First-principles data

| Compound | Space group | System | Method | Remark | Result |
|---|---|---|---|---|---|
| amorphous Ga-Zn mixed oxide with a molar Ga-to-Zn ratio of 2:1 | - | Ga atom (bonded to 4 O; to 5 O without the defect; 1.76 Å from the defect) at an O vacancy (charge 0; the missing O was bonded to 2 Ga and 1 Zn; nearest metals Ga at 1.4 Å, Zn at 1.7 Å, Ga at 1.8 Å, Zn at 3.3 Å and Ga at 3.5 Å) | r²SCAN | not checked against measurements; a learned potential made the glass; with the core hole its sign may differ | initial-state Ga 1s binding-energy shift (relative to its element's mean in the defect-free film) 0.35 eV; initial-state Ga 1s binding-energy shift (relative to the same atom without the defect) 0.46 eV |
| RuO4 on the fluorinated (111) surface of bixbyite In2O3 carrying 3.4 bridging F atoms per nm² | - | associative (non-dissociative) adsorption at 0.56 nm⁻² | RPBE-D3//r2SCAN+rVV10 | not checked against measurements | adsorption energy (negative if bound) -0.51 eV |
| hydrogen interstitial defect in amorphous In-Ga-Zn oxide of metal composition In:Ga:Zn = 1:1:2 | - | structure 3, 162 atoms per cell | DD-PBE0 + transition-state theory with r2SCAN prefactors | a learned potential made the glass; the activation energy is too high, to judge by measurements | log10 of the defect's diffusivity in cm²/s (charge +1, at 100 °C) -14.2; log10 of the defect's diffusivity in cm²/s (charge +1, at 200 °C) -11.6; log10 of the defect's diffusivity in cm²/s (charge +1, at 300 °C) -9.9; log10 of the defect's diffusivity in cm²/s (charge +1, at 400 °C) -8.7 |
| amorphous Ga-Zn mixed oxide with a molar Ga-to-Zn ratio of 1:2 | - | O atom (bonded to 1 Ga and 3 Zn at 1.85 to 2.10 Å) (the highest in coupling of 3 such), quenched structure 7, no defects | r2SCAN with semicore states | such values missed their lab check; a learned potential made the glass | quadrupole coupling C_Q of ¹⁷O 2.86 MHz |
| NbAl3 | I4/mmm, tetragonal | D0₂₂ structure, uniaxial compression along [100], other stresses relaxed | r²SCAN | past the first instability in r2SCAN | distance between the Nb-Al neighbours that the load stretches most (at 12% compressive strain) 3.010 Å; distance between the Nb-Al neighbours that the load stretches most (at 13% compressive strain) 3.028 Å; distance between the Nb-Al neighbours that the load stretches most (at 14% compressive strain) 3.052 Å |
| θ-Al2O3 | C2/m, monoclinic | Vac_{Al}–N_{O}, charge 0, at a 3-fold site of O, Cs symmetry, local vibrational mode: the only one, mainly a stretch of O-N | r²SCAN | its lab check passed, but had no case like this | harmonic wavenumber 1363 cm-1; harmonic wavenumber (¹⁵N in place of ¹⁴N at the defect's N) 1338 cm-1; harmonic wavenumber (¹⁸O in place of ¹⁶O at an O 1.28 Å from the defect's N) 1329 cm-1 |
| amorphous Si3N4 with 4.3 F and 4.3 NH per nm² | - | O atom (in O2; bonded to O, and to Si of the surface) of reacted O2 (split into O (on N) and O (on Si)), coverage 0.86 per nm² | r2SCAN on r2SCAN+rVV10 geometries | one small patch, and a learned potential made the glass; the surface is metastable, as it has a lower form; other products may be lower; less sure, as electrons probably drifted into a level that the hole pulls down | Bader charge of O (with the core hole, counting its charge) -0.61 e; adsorbate's gain of Bader electrons with the core hole (which overstates the charge transfer) 0.54 |
| 4H-SiC | - | P_{C}–F_{C}, 4H polytype, charge +1, spin 1/2, on the quasi-cubic site of C and the quasi-cubic site of C, about C1 symmetry, nucleus: Si with 3 C at 1.86 to 1.88 Å, with the most spin | DD-PBE0 on HSE06 geometries | - | net spin on the atom (in its Voronoi cell) 0.388 electrons |